Calculated properties

Crystal, Case, Theory, Remark, Result
gaseous Ru(NMe2)3⁺, "singlet, cation of: tris(dimethylamido)ruthenium", B2GP-PLYP-D3(BJ)//ωB97X-D3(BJ), -, electronic energy of the triplet relative to the singlet 0.58 eV
Nb2O5 (amorphous), "reaction Nb-O + H2O → Nb-OH + H-O of one molecule with one Nb-O bond, at one 1.86 Å bond picked for a low transition state and for a low product, with the attacked Nb bonded to 5 O, and the leaving O to 2 Nb at an angle of 110° to the bond, with the molecule beside it, before it reacts", r2SCAN+rVV10, a learned potential made the glass; other bonds change too, Bader charge of the attacked Nb 2.85 e; Bader charge of the leaving O -1.07 e; Bader charge of the molecule's O -1.32 e; Bader charge of the transferred H 0.69 e
anatase TiO2 co-doped with 1 N substituting for O and 1 interstitial H per 16 formula units, "lowest arrangement found, stress-free, space group Pm, the ideal anatase cell's axes a ≤ b", PBEsol on r2SCAN+rVV10 geometries, not checked against measurements, mean Born effective charge of N along a -1.28 e; mean Born effective charge of N along b -4.87 e; mean Born effective charge of N along c -2.68 e; mean Born effective charge of H along a 0.47 e; mean Born effective charge of H along b 0.31 e; mean Born effective charge of H along c 0.38 e
a-SiO2 (4.1 OH/nm²), "reaction O-H* + HfCl4 → O-HfCl3* + HCl, 1.45 nm² cell", r2SCAN+rVV10, one patch of a glass that a learned potential made; the slab has a lower form, H-Cl distance at the transition state (a bond that the reaction forms) 1.43 Å; Hf-O distance at the transition state (a bond that the reaction forms) 2.10 Å; O-H distance at the transition state (a bond that the reaction breaks) 1.39 Å; Hf-Cl distance at the transition state (a bond that the reaction breaks) 2.78 Å; lower bound on the transition state's imaginary frequency 360 cm-1; zero-point correction to the transition-state energy (relative to the separated reactants) -0.09 eV
the aqueous equilibrium [CoCl3(H2O)3] ⇌ [CoCl3(OH)(H2O)2]⁻ + H⁺, -, ωB97M-V/SMD//B3LYP-D4 with no outer waters and a literature proton hydration energy, "this method missed its lab check; the method's mean absolute error on like measurements is 4.1 log units; a closed shell was kept, though an open one is lower", pKa at 25 °C 5.7; standard Gibbs energy of reaction at 25 °C 32.3 kJ/mol
"HCN adsorbate on TaSi2(10-12), Si-terminated", -, rev-vdW-DF2, this method missed its lab check, "adsorption energy (negative if bound) -2.08 eV; formation energy (against CH4(g), NH3(g) and H2(g)) 1.13 eV"
isolated Li⁰–Y⁰ atom pair, "lowest electronic state found, head-on collision, by centre-of-mass energy", scalar-relativistic Hartree-Fock, not checked against measurements, distance of closest approach (at 1000 eV) 0.3075 Å; distance of closest approach (at 3000 eV) 0.1765 Å
gas-phase dissociation ZnEt(SiMe3)⁻ → Zn(SiMe3)⁻ + C2H5, -, ωB97M-V//ωB97X-D3(BJ), not checked against measurements; the ion is at best metastable, dissociation energy at 0 K 1.62 eV
SiMe4 adsorbed on bare W(110), "coverage 0.88 per nm², intact", vdW-DF2, the same calculation in r2SCAN+rVV10 missed its lab check, adsorption energy (negative if bound) -0.35 eV
gaseous CH3CH2CHCH2, 10 Pa in 100 Pa of N2, unimolecular rate theory on ωB97M-V//PBE0-D3(BJ), this method missed its lab check on main-group rates; faster routes may be missing, log10 of an upper bound on the total one-step unimolecular decomposition rate in s⁻¹ (100 °C) -25.6; log10 of an upper bound on the total one-step unimolecular decomposition rate in s⁻¹ (200 °C) -16.2; log10 of an upper bound on the total one-step unimolecular decomposition rate in s⁻¹ (300 °C) -10.2; log10 of an upper bound on the total one-step unimolecular decomposition rate in s⁻¹ (400 °C) -5.9; temperature at which an upper bound on the total one-step unimolecular decomposition rate reaches 0.01 s⁻¹ 535 °C
layered hexagonal Al0.67Sc0.33N (layers constrained to be planar) doped with 12.5% Mg on the cation sublattice and charge-compensated by 4.17% vacancies on the N sublattice, "stress-free, one quasi-random Al26Sc16Mg6N46 cell", DFT (LDA), not checked against measurements, lattice constant a 3.453 Å; lattice constant c 4.245 Å
amorphous ZrF4, "reaction Zr(CH3)2* + F* + Al(CH3)3(g) → Zr(CH3)3* + AlF(CH3)2(g) at a top Zr atom (originally bonded to 6 F), 1.39 nm² cell", RPBE//r2SCAN+rVV10, not checked against measurements; one site of one small amorphous model, reaction energy of the ligand's uptake 1.12 eV